Calculated properties

Si, interstitial Si next to B at a substitutional site, charge 0, spin 1/2, about Cs symmetry, nucleus: Si with 1 B at 1.98 Å and 3 Si at 2.36 to 2.53 Å, part of the defect, 1.98 Å from the atom with the most spin by HSE06 hybrid DFT (remark: this charge is never the stable one; the isotropic part lacks core polarization) => principal ²⁹Si hyperfine value (smallest in size) -15.8 MHz, principal ²⁹Si hyperfine value (middle in size) -18.4 MHz, principal ²⁹Si hyperfine value (largest in size) -52.6 MHz
β-SiC, B incorporated on the C sublattice, 3C polytype, charge +1, spin 1, about C3v symmetry, nucleus: Si with 4 C at 1.88 to 1.89 Å, 3.64 Å from the atom with the most spin, mean of 3 alike by HSE06 hybrid DFT (remark: the ground state is unsure; the isotropic part lacks core polarization) => principal ²⁹Si hyperfine value (smallest in size) 3.63 MHz, principal ²⁹Si hyperfine value (middle in size) 4.02 MHz, principal ²⁹Si hyperfine value (largest in size) 4.07 MHz